| Formula | Case | Method | Remark | Result |
|---|---|---|---|---|
| amorphous phase of In-Ga-Zn-O with 3:1:2 cation stoichiometry | metal atom (of those within 4 Å) whose 1s level changes most at an O vacancy (charge +2) | LAK ΔSCF on r²SCAN geometries | not checked against measurements; a learned potential made the glass; some sites include a lasting rearrangement of the glass | scatter (1σ) of the core-level Zn 2p binding-energy shift (over 12 sites where that is Zn) 0.26 eV |
| amorphous InZnO_x (In/Zn = 1/5) | nearest metal to an H on metal at an O vacancy holding two H (charge +2) | HSE06 ΔSCF on r²SCAN geometries | not checked against measurements; a learned potential made the glass; some sites include a lasting rearrangement of the glass | scatter (1σ) of the core-level Zn 2p binding-energy shift (over 5 sites where that is Zn) 0.13 eV |
| am-InGaZnO4 | metal atom (of those within 4 Å) whose 1s level changes most at interstitial H (charge +1) | HSE06 ΔSCF on r²SCAN geometries | not checked against measurements; a learned potential made the glass; some sites aren't minima in HSE06; some sites include a lasting rearrangement of the glass | scatter (1σ) of the core-level Zn 2p binding-energy shift (over 27 sites where that is Zn) 0.33 eV |
| amorphous GaZnO_x (Ga/Zn = 1/5) | nearest metal to an H on metal at an O vacancy holding one H (charge -1; with two electrons trapped on metals) | HSE06 ΔSCF on r²SCAN geometries | not checked against measurements; a learned potential made the glass; some sites may ionize in a larger cell; some sites aren't minima in HSE06; most sites are probably less stable than at charge +1 | scatter (1σ) of the core-level Zn 2p binding-energy shift (over 19 sites where that is Zn) 0.31 eV |